Computed values

| Formula | Case | Theory | Remark | Thermodynamic threshold energy at 0 K [eV] |
|---|---|---|---|---|
| gas-phase DI process e⁻ + SiF3(OCH2CF3) → 2e⁻ + SiF3⁺ + OCH2CF3 | - | B2GP-PLYP-D3(BJ)//ωB97X-D3(BJ) | not checked against measurements | 14.48 |
| the gas-phase dissociative electron attachment e⁻ + RhH(PF3)3 → RhH(PF3)2⁻ + PF3 | - | ωB97M-V//ωB97X-D3(BJ) | not checked against measurements | -0.04 |
| the gas-phase dissociative ionization e⁻ + Cu(OtBu) → Cu⁺ + OtBu + 2 e⁻ | - | ωB97M-V//ωB97X-D3(BJ) | not checked against measurements | 10.34 |
| gas-phase ion-pair formation e⁻ + PtMe(cod) → PtMe⁻ + cod⁺ + e⁻ | cod: 1,5-cyclooctadiene | B2GP-PLYP-D3(BJ)//ωB97X-D3(BJ) | not checked against measurements | 9.32 |
| gas-phase dissociative ionization e⁻ + CrO2HEt → CrO2Et⁺ + H + 2 e⁻ | - | B2GP-PLYP-D3(BJ)//ωB97X-D3(BJ) | not checked against measurements | 11.20 |
| gas-phase dissociative ionization e⁻ + TiCl(OMe) → Ti(OMe)⁺ + Cl + 2 e⁻ | - | PBE0-D3(BJ)//ωB97X-D3(BJ) | not checked against measurements | 11.32 |
| the gas-phase ion-pair formation e⁻ + MoF3Cl2 → MoF2Cl2⁺ + F⁻ + e⁻ | - | CCSD(T)//ωB97X-D3(BJ) | not checked against measurements; some of this molecule's thresholds have a large triples correction | 9.42 |
| the gas-phase dissociative ionization e⁻ + IrO(OH) → Ir(OH)⁺ + O + 2 e⁻ | - | B2GP-PLYP-D3(BJ)//ωB97X-D3(BJ) | not checked against measurements | 14.88 |
| gas-phase dissociative ionization e⁻ + TaCl3(OMe) → TaCl2(OMe) + Cl⁺ + 2 e⁻ | - | r2SCAN-D4//ωB97X-D3(BJ) | not checked against measurements | 17.44 |
| gas-phase dissociative electron attachment e⁻ + GaBr3(NCMe) → GaBr2(NCMe) + Br⁻ | NCMe: acetonitrile | B2GP-PLYP-D3(BJ)//ωB97X-D3(BJ) | not checked against measurements | 0.58 |
| H⁻ + ZrHCl⁺ ion-pair channel of gas-phase ZrH2Cl under electron impact | - | CCSD(T)//ωB97X-D3(BJ) | not checked against measurements; a structure keeps a stray imaginary mode | 9.47 |
| gas-phase dissociative electron attachment e⁻ + MoOCl(NEt2) → MoOCl + NEt2⁻ | - | ωB97M-V//ωB97X-D3(BJ) | not checked against measurements; a ground state's spin is unsure | 2.67 |
| the gas-phase dissociative electron attachment e⁻ + FeI(CO)3 → Fe(CO)3 + I⁻ | - | r2SCAN-D4//ωB97X-D3(BJ) | not checked against measurements; a ground state's spin is unsure | -0.56 |
| gas-phase ion-pair formation e⁻ + GeCpCl3 → GeCpCl2⁺ + Cl⁻ + e⁻ | - | ωB97M-V//ωB97X-D3(BJ) | not checked against measurements | 7.46 |
| gas-phase DI process e⁻ + WCl5(AsH3) → 2e⁻ + WCl5⁺ + AsH3 | - | ωB97M-V//ωB97X-D3(BJ) | not checked against measurements | 9.30 |
| gas-phase dissociative ionization e⁻ + InMe2(OiPr) → InMe(OiPr)⁺ + CH3 + 2 e⁻ | - | B2GP-PLYP-D3(BJ)//ωB97X-D3(BJ) | not checked against measurements | 8.87 |
| dissociative electron capture by gaseous TaO(OH)2 to form the TaO(OH)⁻ anion and neutral OH | - | PBE0-D3(BJ)//ωB97X-D3(BJ) | not checked against measurements | 4.36 |
| gas-phase ion-pair formation e⁻ + NEt → H2CN⁺ (rearranged) + CH3⁻ + e⁻ | parent molecule: ethylnitrene | B2GP-PLYP-D3(BJ)//ωB97X-D3(BJ) | not checked against measurements | 8.30 |
| BCl2 + Cl⁻ channel of DEA to gaseous BCl3 | - | CCSD(T)//ωB97X-D3(BJ) | not checked against measurements | 1.52 |
| AlCl(NC4H8)⁺ formation from gas-phase AlCl2(NC4H8) (e⁻ + AlCl2(NC4H8) → AlCl(NC4H8)⁺ + Cl + 2e⁻) | ligand: pyrrolidino | B2GP-PLYP-D3(BJ)//ωB97X-D3(BJ) | not checked against measurements | 11.95 |
| gas-phase electron-impact dissociative ionization MnO2Cl + e⁻ → MnOCl⁺ (rearranged) + O + 2e⁻ | - | ωB97M-V//ωB97X-D3(BJ) | not checked against measurements; unsure, as CCSD(T) disagrees; a ground state's spin is unsure | 13.00 |
| gas-phase dissociative ionization e⁻ + Si(nBu)Cl3 → Si(nBu)Cl2⁺ + Cl + 2 e⁻ | - | B2GP-PLYP-D3(BJ)//ωB97X-D3(BJ) | not checked against measurements | 11.49 |
| SnH + F⁻ channel of DEA to gaseous SnHF | - | B2GP-PLYP-D3(BJ)//ωB97X-D3(BJ) | not checked against measurements | 1.55 |
| gas-phase dissociative ionization e⁻ + Zn(iPr)2 → Zn(iPr)⁺ + iPr + 2 e⁻ | - | CCSD(T)//ωB97X-D3(BJ) | not checked against measurements | 9.45 |
| dissociative electron capture by gaseous MoF(NH2) to form the MoF⁻ anion and neutral NH2 | - | B2GP-PLYP-D3(BJ)//ωB97X-D3(BJ) | not checked against measurements; a ground state's spin is unsure | 2.76 |
| gas-phase dissociative ionization e⁻ + Si(nPr)Cl3 → Si(nPr)Cl2 + Cl⁺ + 2 e⁻ | - | CCSD(T)//ωB97X-D3(BJ) | not checked against measurements | 17.70 |
| CI2⁺ formation from gas-phase COI2 (e⁻ + COI2 → CI2⁺ + O + 2e⁻) | - | CCSD(T)//ωB97X-D3(BJ) | not checked against measurements | 15.37 |
| gas-phase dissociative ionization e⁻ + SiMe2Cl → SiMeCl + CH3⁺ + 2 e⁻ | - | ωB97M-V//ωB97X-D3(BJ) | not checked against measurements | 12.01 |
| the gas-phase ion-pair formation e⁻ + Ir(SiH3)(CO)2 → Ir(SiH3)(CO)⁻ + CO⁺ + e⁻ | - | r2SCAN-D4//ωB97X-D3(BJ) | not checked against measurements; includes a large, rough spin-orbit shift | 14.11 |
| gas-phase dissociative electron attachment e⁻ + Ni(MeCp)(allyl) → Ni(allyl)⁻ + MeCp | - | r2SCAN-D4//ωB97X-D3(BJ) | not checked against measurements | 3.35 |
| gas-phase dissociative electron attachment e⁻ + Hmmp → (CH3)2COH⁻ + CH2OMe | parent molecule: 1-methoxy-2-methyl-2-propanol | ωB97M-V//ωB97X-D3(BJ) | not checked against measurements | 3.62 |
| gas-phase DI process e⁻ + Sn(O2CH)2 → 2e⁻ + Sn(O2CH)⁺ + O2CH | - | B2GP-PLYP-D3(BJ)//ωB97X-D3(BJ) | not checked against measurements | 11.27 |